the reaction SiN(C(CH3)(NCH(CH3)2))(CH(CH3)2)* → iPr-amd* + Si* on Co(0001), iPr-amd: N,N'-diisopropylacetamidinate by harmonic transition-state theory on RPBE//rev-vdW-DF2 (remark: the barrier may be far too high, as the path may not begin at the reactant's lowest pose) → log10 of the forward rate constant in s⁻¹ (200 °C) -0.5, log10 of the forward rate constant in s⁻¹ (300 °C) 1.7, log10 of the forward rate constant in s⁻¹ (400 °C) 3.3, log10 of the backward rate constant in s⁻¹ (300 °C, per site at unit coverages) 8.4
reaction SF₄(g) + e⁻ → SF₃⁺(g) + F(g) + 2e⁻ by ωB97M-V//ωB97X-D3(BJ) (remark: not checked against measurements) → thermochemical threshold energy at 0 K 12.33 eV
vacant O site with NH introduced, near the interface of amorphous SiO₂ on amorphous InGaZnO₄, a-InGaZnO₄ side of interface 2, d = 1.2 Å by HSE06 (remark: one site in one model; includes a wider rearrangement of the stack; a lower structure may be missing; not checked against measurements) → passivation reaction energy (negative if exothermic) exchanging atoms with N2 molecules and H2 molecules (Fermi level at mid-gap of amorphous InGaZnO4) 0.48 eV, passivation reaction energy (negative if exothermic) from NH3, releasing H2 (Fermi level at mid-gap of amorphous InGaZnO4) 1.59 eV
rutile TiO2 with 1 Al for Ti and 1 P for Ti in 8 formula units, lowest arrangement found, stress-free, space group P1, the ideal rutile cell's axes a ≤ b by PBEsol (remark: the same calculation in PBEsol on the r2SCAN+rVV10 structure missed its lab check) → optical permittivity along a 5.40, optical permittivity along b 5.66, optical permittivity along c 6.68
non-crystalline InGaZnO₄, O atom (bonded to 1 In and 2 Ga; 3.70 Å from the defect) at an O vacancy (charge +2; the missing O was bonded to 3 In and 1 Zn; nearest metals In at 2.2 Å, Zn at 2.3 Å, In at 2.4 Å, In at 2.6 Å and Ga at 3.1 Å) by LAK on r2SCAN geometries (remark: such values missed their lab check; a learned potential made the glass) → quadrupole coupling C_Q of ¹⁷O 5.47 MHz
the gas-phase dissociative ionization e⁻ + Mo(CO)5(N2) → Mo(CO)5 + N2⁺ + 2 e⁻ by r2SCAN-D4//ωB97X-D3(BJ) (remark: not checked against measurements) → thermochemical threshold energy at 0 K 16.48 eV
beryllium oxide (BeO) [P6₃mc, No. 186], (112̄0) prismatic stacking fault, displacement vector 1/2[11̄01] by r2SCAN (remark: not checked against measurements) → fault energy 1139 mJ/m²
the gas-phase dissociative ionization e⁻ + Sn(CH2Ph)Cl3 → Sn(CH2Ph)Cl2⁺ + Cl + 2 e⁻ by PBE0-D3(BJ)//ωB97X-D3(BJ) (remark: not checked against measurements) → thermochemical threshold energy at 0 K 11.03 eV